Ca4OS3 (space group #31), +1.2% shear strain between [100] and [010] | PET-MAD-S 1.6 (machine-learned potential) | strain-induced change in total energy 0.051 meV/atom | shear stress σ_s 0.057 GPa
KGeF3 (space group P21/m) | HISS | calculated E_gap 5.51 eV